Simulation summary

| compound | space group | method | remark | result |
|---|---|---|---|---|
| Zr₂ScBr₂Cl₅ | P1 | HSE | - | calculated least direct gap 0.73 eV |
| FeNiOF₃ | P-42₁m | a study of an altermagnet's splitting in HSE06 (with r2SCAN+U's k-mesh correction) | from a coarse k-mesh | mean altermagnetic splitting in HSE06 0.063 eV |